Calculated properties

| compound | symmetry | case | method | atomic volume [Å^3/atom] |
|---|---|---|---|---|
| InNb5 | P4/mmm | - | TM | 18.3 |
| ZnHgTe2 | I-42d | 1.5 GPa | HSE06 | 31.0 |